Calculated properties

LAK on r2SCAN geometries run on a-InGaZnO4, O atom (bonded to 1 In, 1 Ga and 1 Zn; to 2 In, 1 Ga and 1 Zn without the defect; 2.54 Å from the defect) at an O vacancy holding one H (charge -1; as H on metal; the missing O was bonded to 3 In and 1 Zn; nearest metals Zn at 1.6 Å, In at 2.0 Å, In at 2.3 Å, In at 2.5 Å and Ga at 3.6 Å) (remark: such values missed their lab check; a learned potential made the glass; metals trap two of the electrons, and in HSE06 such forms are almost never as stable as charge +1) finished: quadrupole coupling C_Q of ¹⁷O = 4.30 MHz